We ran MACE-MPA-0 (machine-learned potential) on Pt₃MgCaO₈ [R3m] and found that its lowest Γ-point phonon frequency excluding acoustic modes (imaginary reported as negative) is 124.2 1/cm.

When HgPbS₂ [R-3m] is calculated with SevenNet-l3i5 (machine-learned potential), the lowest Γ-point phonon frequency excluding acoustic modes (imaginary reported as negative) is 16.25 1/cm.